At the r2SCAN+rVV10 level, R-3m NaInSe2(10-14) on F-43m GaSb(110) shows a work of separation of 0.470 J/m², a shortest film–substrate distance of 2.48 angstrom and a dipole-induced potential shift at the interface of -0.944 eV.
At the r2SCAN+rVV10 with HSE06 band edges level, P42/mmc PtS(100) on P-3m1 MgI2(0001) shows a hole barrier from PtS into MgI₂ of 2.27 eV and an electron barrier from MgI₂ into PtS of -0.298 eV.
In the lab, La3Ni2B2N3 (I4/mmm) shows a band gap of 0 eV (a metal, no gap). At the r²SCAN level, La₃Ni₂B₂N₃ in I4/mmm, #139 shows a calculated bandgap energy of 0.00 eV.
According to r2SCAN+rVV10 with HSE06 band edges, ScAlN₂ (010) (Pmc2₁) [wurtzite (10-10)]/Al₂O₃ (011̄2) (R3̄c), fit 2 has a hole barrier from ScAlN₂ into Al₂O₃ of 2.86 eV and an electron barrier from Al₂O₃ into ScAlN₂ of -1.12 eV.
At the HSE06+SOC level, the AlₓGa₁₋ₓAs (x = 0.4375)/GaAs interface on AlAs₀.₇₅P₀.₂₅(001) shows an electron barrier from Al₀.₄₃₇₅Ga₀.₅₆₂₅As into GaAs of -0.294 eV, a hole barrier from Al₀.₄₃₇₅Ga₀.₅₆₂₅As into GaAs of -0.253 eV, a calculated bandgap of Al₀.₄₃₇₅Ga₀.₅₆₂₅As of 1.89 eV and a calculated bandgap of GaAs of 1.34 eV.
According to r2SCAN+rVV10, Ag (100) (Fm3̄m)/BaHfN₂ (001) (P4/nmm) (remark: this method failed a lab check: work of separation) has a work of separation of 0.863 J/m².
At the r²SCAN level, Li₂Sr₃Sn₂ in Immm, #71 shows a volumetric mass density of 3.49 g/cm3, an E_hull (compound itself excluded from the hull) of 222 meV atom⁻¹, a crystal binding energy relative to isolated atoms of 2.57 eV/atom and a density of states at the Fermi energy of 0.77 per eV per atom.
At the r2SCAN+rVV10 level, Fm-3m Pd(111) on Pnna SnWO4(010) (remark: this method failed a lab check: work of separation) shows a work of separation of 1.44 J/m².
According to r2SCAN with HSE06 band edges, a Li contact to InAlAs₂ (110) (remark: this method failed a lab check: a barrier's change between two contacts on one III–V crystal; this method failed a lab check: a barrier's change between two nitrides or other such compounds on Si or Ge) has an n-type Schottky barrier height of -0.159 eV and a p-type Schottky barrier height of 1.52 eV.
According to HSE06+SOC, the AlₓGa₁₋ₓAs (x = 0.0625)/InₓGa₁₋ₓP (x = 0.3125) interface on In₀.₄₃₇₅Ga₀.₅₆₂₅P(001) has an electron barrier from Al₀.₀₆₂₅Ga₀.₉₃₇₅As into In₀.₃₁₂₅Ga₀.₆₈₇₅P of 0.214 eV, a hole barrier from Al₀.₀₆₂₅Ga₀.₉₃₇₅As into In₀.₃₁₂₅Ga₀.₆₈₇₅P of 0.400 eV, a calculated bandgap of Al₀.₀₆₂₅Ga₀.₉₃₇₅As of 1.39 eV and a calculated bandgap of In₀.₃₁₂₅Ga₀.₆₈₇₅P of 2.01 eV.
At the r2SCAN+rVV10 with HSE06 band edges level, Rb₂O (111) (Fm3̄m)/Al₂O₃ (0001) (R3̄c) shows a hole barrier from Rb₂O into Al₂O₃ of -0.456 eV and an electron barrier from Al₂O₃ into Rb₂O of -5.91 eV.
At the r2SCAN+rVV10 level, Fm-3m K2Se(110) on P21/c La2Si2O7(011) shows a work of separation of 0.982 J/m², a shortest film–substrate distance of 2.57 angstrom and a dipole-induced potential shift at the interface of 0.812 eV.
At the r2SCAN+rVV10 with HSE06 band edges level, P-4m2 InGaP2(001) [zincblende (100)] on Fm-3m Ar(100) shows a hole barrier from InGaP₂ into Ar of 5.58 eV and an electron barrier from Ar into InGaP₂ of -3.05 eV.
According to a dielectric-dependent hybrid+SOC, the KNbₓSb₁₋ₓO₃ (x = 0.5)/KTaO₃ interface on GdScO₃(001) (remark: this method failed a lab check: barrier for electrons) has an electron barrier from KNb₀.₅Sb₀.₅O₃ into KTaO₃ of -0.618 eV.
According to r2SCAN+rVV10, I4/mmm In(110) on I4/mmm La2BiO2(101), fit 4 has a work of separation of 0.875 J/m², a shortest film–substrate distance of 2.27 angstrom and a contact potential difference Φ(In) − Φ(La₂BiO₂) of 0.934 eV.
At the r2SCAN+rVV10 level, Rh (110) (Fm3̄m)/TiW (110) (Fd3̄m) [bcc (110)], fit 2 shows a work of separation of 6.26 J/m², a shortest film–substrate distance of 2.54 angstrom and a contact potential difference Φ(Rh) − Φ(TiW) of 0.0761 eV.
According to r2SCAN+rVV10, YNiSb (100) (F4̄3m)/La₂SiO₅ (010) (P2₁/c) has a work of separation of 0.901 J/m², a shortest film–substrate distance of 1.91 angstrom and a dipole-induced potential shift at the interface of 0.898 eV.
At the r2SCAN+rVV10 level, ScSb (100) (Fm3̄m)/CuAlO₂ (101̄0) (P6₃/mmc) shows a shortest film–substrate distance of 2.24 angstrom and a dipole-induced potential shift at the interface of 0.679 eV.
According to r²SCAN, Zr₃SiC in Cmcm, #63 has a total magnetic moment per atom of 0.00 μ_B/atom.
At the r2SCAN+rVV10 level, ScSi (010) (Cmcm)/ZnGeAs₂ (110) (I4̄2d) shows a shortest film–substrate distance of 2.61 angstrom and a dipole-induced potential shift at the interface of -2.16 eV.
According to r2SCAN+rVV10, ZrC (100) (Fm3̄m)/Bi₁₂GeO₂₀ (100) (I23) has a shortest film–substrate distance of 2.13 angstrom and a dipole-induced potential shift at the interface of -0.171 eV.
According to r2SCAN+rVV10, Nb (110) (Im3̄m)/Ta₂O₅ (100) (C2/c) (remark: this method failed a lab check: work of separation) has a work of separation of 2.28 J/m².
According to r2SCAN+rVV10 with HSE06 band edges, BaTe (100) (Fm3̄m)/CdSe (101̄0) (P6₃mc) has a hole barrier from BaTe into CdSe of 0.476 eV and an electron barrier from CdSe into BaTe of 1.06 eV.
According to r²SCAN, La₂Ni₄ZnGe₃ in P4̄m2, #115 has a volume per atom of 17.0 Å3/atom.
According to r2SCAN+rVV10, an Al₃Sc (111)/LaAlO₃ (101̄0) stack has an interfacial spacing d of 1.54 angstrom.
According to r2SCAN+rVV10, Sn (100) (I4₁/amd)/LaCuO₃ (011̄2) (R3̄c) has a work of separation of 3.11 J/m², a shortest film–substrate distance of 2.03 angstrom and a contact potential difference Φ(Sn) − Φ(LaCuO₃) of -2.36 eV.
According to r2SCAN+rVV10 with HSE06 band edges, Fm-3m CaTe(100) on P41212 SiO2(001) has a hole barrier from CaTe into SiO₂ of 4.46 eV and an electron barrier from SiO₂ into CaTe of -1.07 eV.
At the r²SCAN level, LiSiSe2 in P-1 shows a compression modulus of 24 GPa.
According to r2SCAN+rVV10, Pm-3m CsCl(100) on I4/mcm Ba3TiS5(001) has a work of separation of 0.829 J/m², a shortest film–substrate distance of 3.12 angstrom and a dipole-induced potential shift at the interface of -1.65 eV.
At the HSE06+SOC level, the InAs₀.₁₈₇₅P₀.₆₈₇₅Sb₀.₁₂₅/In₀.₈₇₅Ga₀.₁₂₅As₀.₃₁₂₅Sb₀.₆₈₇₅ interface on GaSb(110) shows an electron barrier from InAs₀.₁₈₇₅P₀.₆₈₇₅Sb₀.₁₂₅ into In₀.₈₇₅Ga₀.₁₂₅As₀.₃₁₂₅Sb₀.₆₈₇₅ of 0.265 eV, a hole barrier from InAs₀.₁₈₇₅P₀.₆₈₇₅Sb₀.₁₂₅ into In₀.₈₇₅Ga₀.₁₂₅As₀.₃₁₂₅Sb₀.₆₈₇₅ of -0.696 eV, a calculated bandgap of InAs₀.₁₈₇₅P₀.₆₈₇₅Sb₀.₁₂₅ of 0.525 eV and a calculated bandgap of In₀.₈₇₅Ga₀.₁₂₅As₀.₃₁₂₅Sb₀.₆₈₇₅ of 0.0939 eV.
According to r2SCAN+rVV10, CdO (100) (Fm3̄m)/SiO₂ (011̄1) (P3₂21) has a work of separation of 1.34 J/m², a shortest film–substrate distance of 1.61 angstrom and a dipole-induced potential shift at the interface of -1.57 eV.
According to r2SCAN+rVV10, a Cd (0001)/Al-terminated Nb₂AlC (0001) stack has a work of separation of 1.82 J/m², an equilibrium wetting angle θeq of 0 degrees and an interfacial spacing d of 2.47 angstrom.